Calculated properties

Q: What does DFT (LDA) give for Sc₅MnCu₄ (No. 123) (remark: doubtful: the run may have ended in a false, metastable or unconverged electronic or spin state)?
A: The net moment is 0.0 μB/atom.

Task: estimate the HSE12s result for WMo₂S₅Te (No. 8).
Answer: calculated smallest direct gap 1.902 eV and hole mass (harmonic mean over directions) 0.787 m_e